With DFT (PBE), we obtain for Sr₂Au₃Ge₅ [Ibam, orthorhombic] a net spin moment of 0.0 μB per atom.

With r2SCAN meta-GGA, we obtain for Na₂Au [Cmcm, orthorhombic] a net spin moment of 0.0 μB per atom.

With r2SCAN meta-GGA, we obtain for BaCa2Cu6Zn9 [P6/mmm] a net spin moment of 0.0 μB per atom.

With r2SCAN+rVV10, we obtain for BS [I4/m, tetragonal] a net spin moment of 0.0 μB per atom.

With r2SCAN meta-GGA, we obtain for KBeB₃N₄ [Pmma, orthorhombic] a net spin moment of 0.0 μB per atom.

With r2SCAN+rVV10, we obtain for Be₂B₃P₇O₂₄ [P2, monoclinic] a net spin moment of 0.0 μB per atom.

Calculations on Tl₂CaZnF₆ [Fm3̄m, cubic] with HSE06 hybrid DFT yield a net spin moment of 0.0 μB per atom.

Calculations on KCu₄Se₄ [P3̄m1, trigonal] with r2SCAN meta-GGA yield a net spin moment of 0.0 μB per atom.

Calculations on Cu₂ZnBr₂Cl₂ [Fmm2, orthorhombic] with r2SCAN+D4 yield a net spin moment of 0.0 μB per atom.

Calculations on Ti₃AlH [Pm3̄m, cubic] with r2SCAN meta-GGA yield a net spin moment of 0.0 μB per atom.

Calculations on YBiTe [P4/nmm] with r2SCAN meta-GGA yield a net spin moment of 0.0 μB per atom.

Calculations on (H₃O)₂SnCl₆ [P321, trigonal] with r2SCAN+rVV10 yield a net spin moment of 0.0 μB per atom.